{"compound": "pristine monoclinic HfO2(-111)", "system": "surface Hf atom (bonded to 6 O, and to Cl of the adsorbate; 1.3 Å below the adsorbate-free surface's top heavy atom; one of 4 alike) beside the adsorbed product of the step ZrCl4 → ZrCl3* + Cl*, surface coverage 0.76 nm⁻²", "method": "r²SCAN ΔSCF on r²SCAN+rVV10 geometries", "remark": "its lab check passed, but had no case like this; the product may have lower forms; less sure for a transition metal in a compound", "Hf 4f7/2 relative binding energy (substrate line set to zero) [eV]": 0.17, "Hf 4f7/2 initial-state shift vs. the substrate line [eV]": 0.16, "relaxation contribution to the Hf 4f7/2 chemical shift with respect to the substrate peak [eV]": 0.01}